Calculated properties

DFT-PBEsol run on rhombohedral MgYRh₄Sb₂(112̄0) surface in R3̄m, rhombohedral, 4.4 Å thick film finished: γ_surf = 1.08 J/m^2
DFT (r2SCAN) run on tetragonal NbVB(001) surface in I4/mmm, tetragonal, 6.5 Å thick film finished: γ_surf = 3.02 J/m^2
DFT (r2SCAN) run on hexagonal Y₃PdZn₃Ge₂(101̄0) surface in P6̄2m, hexagonal, 5.9 Å thick film finished: γ_surf = 1.45 J/m^2
r²SCAN+SOC run on AuCu2In4 in C2/m, (100) surface, 10.7 Å film finished: γ_surf = 0.96 J/m^2
DFT-PBEsol run on tetragonal CsBr₂(110) surface in I4/mmm, tetragonal, 3.4 Å thick film finished: γ_surf = 0.09 J/m^2
DFT-PBEsol run on cubic MgScRhZn(110) surface in F4̄3m, cubic, 9.0 Å thick film finished: γ_surf = 1.27 J/m^2
N12 run on tetragonal MnCoNi₂(100) surface in I4/mmm, tetragonal, 5.2 Å thick film (remark: doubtful: it includes the strain energy of another functional's geometry) finished: γ_surf = 2.52 J/m^2
PBEsol+D3 run on Lu2O2Se in P-3m1, (11-20) surface, 3.7 Å film (remark: doubtful: it includes the strain energy of another functional's geometry) finished: γ_surf = 1.40 J/m^2
DFT-PBEsol run on cubic Mg₂Sc₆N(111) surface in Fm3̄m, cubic, 15.7 Å thick film finished: γ_surf = 1.26 J/m^2
optB86b-vdW+SOC run on cubic CmAs(001) surface in Fm3̄m, cubic, 8.7 Å thick film (remark: doubtful: it includes the strain energy of another functional's geometry) finished: γ_surf = 0.92 J/m^2
PET-OMat-S (machine-learned potential) run on orthorhombic V₂TiMoO₈(010) surface in Cmm2, orthorhombic, 9.9 Å thick film finished: γ_surf = 0.62 J/m^2
WC run on monoclinic IrSbP(001) surface in P2₁/c, monoclinic, 8.6 Å thick film (remark: doubtful: it includes the strain energy of another functional's geometry) finished: γ_surf = 1.49 J/m^2
PET-OMat-S (machine-learned potential) run on hexagonal UPdSn(101̄0) surface in P6₃/mmc, hexagonal, 4.3 Å thick film finished: γ_surf = 1.04 J/m^2
DFT (r2SCAN) run on orthorhombic Rb₂TlBr₃(001) surface in Immm, orthorhombic, 21.5 Å thick film finished: γ_surf = 0.22 J/m^2
SCAN+rVV10 run on hexagonal Pd₆Sb₂P(101̄0) surface in P6̄2m, hexagonal, 6.0 Å thick film (remark: doubtful: it includes the strain energy of another functional's geometry) finished: γ_surf = 1.07 J/m^2
SevenNet-0 (machine-learned potential) run on hexagonal SrZn₂(112̄0) surface in P6₃/mmc, hexagonal, 8.7 Å thick film finished: γ_surf = 0.48 J/m^2
HISS+SOC run on trigonal RaCd₂Sb₂(112̄0) surface in P3̄m1, trigonal, 12.0 Å thick film (remark: doubtful: it includes the strain energy of another functional's geometry) finished: γ_surf = 0.45 J/m^2
DFT-PBEsol run on tetragonal Fe₂Co₂Ni(100) surface in I4mm, tetragonal, 4.9 Å thick film finished: γ_surf = 2.81 J/m^2
N12 run on tetragonal Hf₄PdCu(110) surface in P4/mmm, tetragonal, 9.0 Å thick film (remark: doubtful: it includes the strain energy of another functional's geometry) finished: γ_surf = 2.08 J/m^2
r²SCAN+rVV10 run on monoclinic Y₂OS₂(001) surface in P2₁/c, monoclinic, 6.7 Å thick film finished: γ_surf = 1.03 J/m^2
vdW-DF3-opt1 run on NiAu3 in P4/mmm, (110) surface, 10.2 Å film (remark: doubtful: it includes the strain energy of another functional's geometry) finished: γ_surf = 1.48 J/m^2
DFT (r2SCAN) run on monoclinic GaAlN₂(010) surface in Cm, monoclinic, 6.3 Å thick film finished: γ_surf = 2.22 J/m^2
hybrid DFT (HSE06) run on Au5Ag2 in C2/c, (001) surface, 11.2 Å film (remark: doubtful: it includes the strain energy of another functional's geometry) finished: γ_surf = 0.96 J/m^2
DFT (LDA) run on cubic Ba₂P(001) surface in Fd3̄m, cubic, 13.1 Å thick film (remark: doubtful: it includes the strain energy of another functional's geometry) finished: γ_surf = 0.35 J/m^2